Pd2AgSn (Fm-3m) by r2SCAN meta-GGA -> average volume per atom 16.7 A^3/atom
B3 Re1 U1 (P63/mmc), Y on the U site, 1/6 substitution by DFT (PBEsol) -> ΔE_sub 0.19 eV
Co4 Mn1 Pt4 (I4/mmm) by HSE06 hybrid DFT (remark: doubtful: it includes the strain energy of another functional's geometry) -> heat of formation -0.34 eV/atom
RaPtCl6 (R-3m) by mBEEF -> heat of formation -1.45 eV/atom
L12 Ni3Ge, Au on the Ni site, dopant: Au, 16.7% by PBEsol+SOC -> N(E) within ~0.4 eV of EF 0.575 states/eV per atom
Pd5 Pt1 Y2 (Pbam), neutral interstitial Kr, 32-atom supercell, elemental reference states by HSE06 hybrid DFT (remark: doubtful: it includes the strain energy of another functional's geometry) -> energy of formation 9.54 eV
Co3 Si1 (P63/mmc), Mo on the Co site, 1/18 substitution by HSE06 hybrid DFT -> N(E) within ~0.4 eV of EF 0.468 states/eV per atom
Ag1 Co1 Cu2 (R3m) by PET-OMat-S (machine-learned potential) -> elastic stiffness coefficient c44 37.17 GPa, Poisson's ratio νH in the Hill approximation 0.348, longitudinal wave velocity of the polycrystalline aggregate 4.553 km/s, speed of sound (shear waves, polycrystal) 2.200 km/s, θD from elastic constants 311.5 K
As1 La2 P1 (R-3m), (11-20) slab, 6.4 Å thick by r2SCAN meta-GGA -> surface energy 1.35 J/m2
Bi2 Sr3 (R-3), Te on the Bi site, dopant: Te, 16.7% by B1WC (remark: doubtful: the moment doesn't fit the electron count, so bands are partly filled on this k-mesh) -> net spin magnetisation per cell 0.750 Bohr magnetons, highest spin magnetic moment among all atomic sites 0.020 Bohr magnetons
As2 Au1 Ba2 Cu1 (P-6m2) by PET-MAD-S 1.6 (machine-learned potential) -> B0 54 GPa
L21 ScAu2Al, (110) slab, 11.5 Å thick by r2SCAN meta-GGA -> N(E) within ~0.2 eV of EF 0.472 states/eV per atom
Cu3 Ga2 Hf2 Ni1 (P3m1), neutral Ga vacancy (next to 6 Cu), 32-atom supercell, elemental reference states by DFT (PBEsol) -> energy of formation 2.63 eV
Cr1 P8 Ti1 (C2) by HSE06 hybrid DFT (remark: doubtful) -> net spin moment 0.01 μB per atom
Be1 C1 N2 (I-42d), Sb on the Be site, 1/12 substitution by HISS -> calculated energy gap between occupied and unoccupied states 2.295 eV, net spin magnetisation per cell 1 Bohr magnetons, highest spin magnetic moment among all atomic sites 0.298 Bohr magnetons
wolframite-type MgWO4 (P2/c), Re substituting for Mg, 1 in 4 by r2SCAN+rVV10 -> ΔE_sub 6.71 eV
Ba5 Ge2 Sn1 (Fmmm), Ca on the Ba site (14-fold site), 1/20 substitution by DFT (PBEsol) -> ΔE_sub -0.05 eV
Au1 O2 Pd1 (P63/mmc), neutral Pd antisite on the Au site, calculated in a cell of 32 atoms by LAK -> N(E) within ~0.4 eV of EF 0.555 states/eV per atom
AgAlO2 (I-42d), (110) surface, 5.2 Å film by DFT-LDA (remark: doubtful: it includes the strain energy of another functional's geometry) -> surface energy 1.55 J/m2
Pd2 Sc3 Zn1 (P4/mmm) by r2SCAN meta-GGA -> lattice parameter a 3.317 Å, cell parameter along the c axis 9.826 Å, density ρ 6.343 g/cm^3, mean distance to the closest neighbouring atom 2.854 Å, shortest nearest-neighbor distance 2.848 Å
Ge3 Hf1 Pd3 Sc2 (Amm2) by rev-vdW-DF2 -> calculated bandgap 0.00 eV
YAgSe2 (P-421m), (100) surface, 6.6 Å film by r2SCAN+rVV10 -> calculated bandgap 2.56 eV
MgCu4In (F-43m), Fe substituting for Cu, 1 in 16 by HSE06 hybrid DFT -> N(E) within ~0.4 eV of EF 0.346 states/eV per atom, near-EF spin polarization -1.83 %, net spin magnetisation per cell 2.629 Bohr magnetons, highest spin magnetic moment among all atomic sites 3.089 Bohr magnetons
Ir2 Pu1 Si2 (P4/nmm), Ga on the Si site (4-fold site), dopant: Ga, 25% by HSE06 hybrid DFT (remark: not the ground state) -> N(E) within ~0.4 eV of EF 0.421 states/eV per atom, near-EF spin polarization -1.66 %, net spin magnetisation per cell 10.17 Bohr magnetons, highest spin magnetic moment among all atomic sites 4.814 Bohr magnetons